Q: What does optB88-vdW//rev-vdW-DF2 give for the elementary step CHCO* + * → CHC* + O* on Mo(110) (remark: the same calculation in rev-vdW-DF2 missed its lab check)?
A: The activation barrier from the adsorbed reactant is 0.73 eV.

Task: estimate the rev-vdW-DF2 result for cyclo[CH2CH2CHCHCH] adsorbed on Ru/Si-terminated CsCl-type RuSi(110).
Answer: shortest bond from adsorbate C to surface Ru 2.23 Å and longest C-C bond length within the adsorbate 1.56 Å

Q: What does r2SCAN give for polar orthorhombic Hf0.5Zr0.5O2 (S.G. 29, Pca21), 1.56% O site vacancies, uncompensated ((001) film at -2% biaxial strain, one quasi-random Hf16Zr16O63 cell, single domain, axis 1 the long one and 3 along the polarization as counted from fluorite) (remark: not checked against measurements)?
A: The piezoelectric constant e33 is -0.89 C/m², the piezoelectric constant e31 is -0.97 C/m², the piezoelectric constant e32 is -1.64 C/m², the piezoelectric constant e15 is -0.06 C/m² and the piezoelectric constant e24 is 0.82 C/m².

Q: What does HSE06 on r2SCAN geometries give for 1/2[1-10](111) slip in gallium antimonide (GaSb) (F-43m, #216) (in the glide set) (remark: not checked against measurements; the cell has little or no gap)?
A: The unstable stacking fault energy (also relaxed sideways) is 1137 mJ/m².